Calculated properties

1. bare Rh(111) surface, surface Rh atom (bonded to 9 Rh, and to Co of the adsorbate; level with the adsorbate-free surface's top heavy atom) beside intact adsorbed CoCp2, surface coverage 1.01 nm⁻²: r²SCAN+rVV10 (remark: partly dissociated, with a bond stretched by over 18%; includes a rearrangement of the slab) d_min(Rh–Rh) 2.62 Å, max. Rh-Rh bond distance 2.79 Å, Rh–Co bond length to the adsorbate 2.39 Å